Simulation summary

HSE06 gives Sn-site Au (Au(Sn)) in rutile tin dioxide (P4_2/mnm, No. 136) (charge 0, spin 1/2, about C2h symmetry, nucleus: Au with 6 O at 2.01 to 2.20 Å, part of the defect and with the most spin) (remark: transition-metal guests' couplings missed their lab check; the orbital term is left out, and may be large) a ¹⁹⁷Au principal hyperfine coupling constant of smallest magnitude of -52.1 MHz, a ¹⁹⁷Au principal hyperfine coupling constant of intermediate magnitude of -108 MHz, a largest-magnitude ¹⁹⁷Au hyperfine A-tensor eigenvalue of -111 MHz and a core-polarization contribution to the isotropic ¹⁹⁷Au hyperfine coupling of -77.8 MHz.
HSE06 gives an interstitial Au atom (Au(i)) in GaN (gallium nitride) (charge +2, spin 1/2, about Cs symmetry, nucleus: Au with 2 N at 1.90 to 2.08 Å and 2 Ga at 2.33 to 2.42 Å, part of the defect, 1.9 Å from the atom with the most spin) (remark: transition-metal guests' couplings missed their lab check; the orbital term is left out, and may be large) a ¹⁹⁷Au principal hyperfine coupling constant of smallest magnitude of -58.1 MHz, a ¹⁹⁷Au principal hyperfine coupling constant of intermediate magnitude of -64.0 MHz, a largest-magnitude ¹⁹⁷Au hyperfine A-tensor eigenvalue of -77.6 MHz and a core-polarization contribution to the isotropic ¹⁹⁷Au hyperfine coupling of -19.1 MHz.